Computed values

Task: estimate the DFT (PBEsol) result for Pd substituting for Ni (Pd_{Ni}) (6-fold site) in LaNiIn (P31m, no. 157) (1 out of 9).
Answer: DOS within ~0.4 eV of EF 0.713 states/eV per atom

Task: estimate the DFT (PBEsol) result for a neutral vacant Rh site (Va_{Rh}) (14-fold site) in MgMn₂Rh₃ (P4/mmm, no. 123) (24-atom host supercell, chemical potentials taken from the elemental phases).
Answer: ΔEf 2.5 eV

Q: What does r2SCAN meta-GGA give for a neutral vacant In site (Va_{In}) (site 8 of 8) in In₈N₇As (Pm, no. 6) (32-atom host supercell, chemical potentials taken from the elemental phases)?
A: The ΔEf is 1.4 eV.

Task: estimate the r2SCAN meta-GGA result for the (100) face of AuAl (Pnma, no. 62) (15.5 Å thin film).
Answer: mean nearest-neighbor separation 2.565 Å, height difference between the highest and lowest nuclei in the film 14.12 Å and shortest interatomic distance d_min 2.503 Å

Q: What does r2SCAN meta-GGA give for Ti₄CoAg₃ (P4/mmm, no. 123)?
A: The magnetic moment per atom is 0.5 μB/atom.

Task: estimate the N12-SX result for AgCuIn₂Te₄ (I-42m, no. 121).
Answer: calculated band gap 0.7 eV

Task: estimate the r2SCAN meta-GGA result for the (10-10) face of TaIrAl (P-62m, no. 189) (12.8 Å thin film).
Answer: surface energy per unit area 2.7 J m-2

Task: estimate the DFT-LDA result for the (100) face of Ru₂PtAl₃ (Cmmm, no. 65) (8.4 Å thin film) (remark: doubtful: it includes the strain energy of another functional's geometry).
Answer: surface energy per unit area 2.6 J m-2

Q: What does HSE06 hybrid DFT give for the (001) surface of ScFe4Si2 (P42/mnm) (3.7 Å film)?
A: The magnetic moment per atom is 1.9 μB/atom.

Task: estimate the r2SCAN meta-GGA result for a film, in (100) orientation, of Zr₂PtSi₂Ge (thickness: approx. 8 Å, indexing: ordered cell).
Answer: calculated band gap 0.0 eV

Q: What does PET-OMat-S (machine-learned potential) give for the (110) face of triclinic copper(II) tungstate (6.9 Å thin film) (remark: not the ground state)?
A: The surface energy per unit area is 0.8 J m-2.

Q: What does DFT (PBEsol) give for La2ScTiO6 (P21/c)?
A: The frequency of the lowest Γ-point optical mode (negative values denote imaginary frequencies) is 84.79 cm^-1.

Q: What does HSE06 hybrid DFT give for the (100) face of Zn₃Se₂Te (I-4m2, no. 119) (4.1 Å thin film)?
A: The valence band maximum below the vacuum level is 6.0 eV.

Q: What does r2SCAN meta-GGA give for the (10-10) surface of LaScP2 (R-3m) (11.5 Å film) (remark: doubtful: it includes the strain energy of another functional's geometry)?
A: The surface energy per unit area is 1.7 J m-2.

Task: estimate the r2SCAN meta-GGA result for the (100) face of Na₂ZnPH (P2₁/m, no. 11) (6.0 Å thin film).
Answer: surface energy per unit area 0.3 J m-2

Task: estimate the HSE06 hybrid DFT result for the (11-20) surface of CrIr (P-6m2) (9.3 Å film).
Answer: DOS within ~0.2 eV of EF 0.604 states/eV per atom

Task: estimate the SevenNet-0 (machine-learned potential) result for a neutral Al-on-Ga antisite (Al_{Ga}) (site 2 of 4) in ordered Ga₀.₅Al₀.₅P₀.₈₇₅As₀.₁₂₅ (P1, no. 1) (32-atom host supercell, chemical potentials taken from the elemental phases).
Answer: ΔEf -0.4 eV

Q: What does r2SCAN meta-GGA give for Ge substituting for Ga in In3GaAs4 (Amm2) (1 in 4)?
A: The lattice constant a is 4.270 Å, the cell length b is 16.97 Å, the unit cell dimension c is 12.02 Å, the mean dopant-site bond length (CN = 4) is 2.537 Å and the ΔV/V (per-atom volumes) is 0.931 %.

Q: What does DFT-LDA give for Sr₂In₃Bi₂ (C2/m, no. 12)?
A: The DOS within ~0.2 eV of EF is 0.462 states/eV per atom.

Q: What does HSE06 hybrid DFT give for Hf2WTiO8 (C2)?
A: The maximum local spin moment is 0.683 μB.

Task: estimate the DFT-LDA result for Cu₄Si (I4/m, no. 87).
Answer: DOS within ~0.2 eV of EF 0.251 states/eV per atom

Task: estimate the DFT (PBEsol) result for ZrMo₃C₂N₂ (C2/m, no. 12).
Answer: DOS within ~0.4 eV of EF 0.321 states/eV per atom

Q: What does BEEF-vdW give for the (100) face of CoGe (cobalt monogermanide) (Pnma, no. 62) (10.7 Å thin film) (remark: doubtful: it includes the strain energy of another functional's geometry)?
A: The surface energy per unit area is 2.0 J m-2.

Q: What does r²SCAN+rVV10 give for Te substituting for Se in Na2H4NiSe2O10 (P-1) (1 in 4) (remark: doubtful: it includes the strain energy of another functional's geometry)?
A: The ΔE_sub is -0.1 eV.

Q: What does r2SCAN meta-GGA give for Mo2GeSi3 (P4mm)?
A: The lattice constant a is 3.232 Å, the unit cell dimension c is 7.922 Å, the volumetric mass density is 6.998 g/cc, the mean nearest-neighbor separation is 2.594 Å and the shortest interatomic distance d_min is 2.561 Å.

Task: estimate the HSE06 hybrid DFT result for Cs₂N₃Cl (P4/mbm, no. 127).
Answer: volume 27 A^3/atom

Q: What does HSE06 hybrid DFT give for Nb₂WCN₂ (P-6m2, no. 187) (remark: doubtful: it includes the strain energy of another functional's geometry)?
A: The heat of formation is -0.7 eV atom⁻¹.

Q: What does HSE06 hybrid DFT give for a film, in (110) orientation, of ScPtGaAl (ca. 12 Å thick, in the ordered crystal's own setting, outermost Sc sites occupied by Zr)?
A: The workfunction is 3.5 eV.

Task: estimate the DFT (PBEsol) result for a neutral Sb-on-As antisite (Sb_{As}) in ordered Ga₀.₂₅Al₀.₇₅As₀.₂₅Sb₀.₇₅ (P3m1, no. 156) (32-atom host supercell).
Answer: calculated electronic gap between occupied and empty levels 0.000 eV

Q: What does HSE06 hybrid DFT give for the (100) surface of Co3Pt4Ni (I4/mmm) (7.5 Å film) (remark: doubtful: it includes the strain energy of another functional's geometry)?
A: The surface energy per unit area is 1.8 J m-2.

Task: estimate the DFT (PBEsol) result for K2Ag2ZrTe4 (C222).
Answer: Debye temperature ΘD from the average sound velocity 140.7 K

Task: estimate the HISS result for a film, in (110) orientation, of RuPdGa₂ (thickness ≈ 9 Å).
Answer: DOS within ~0.2 eV of EF 0.250 states/eV per atom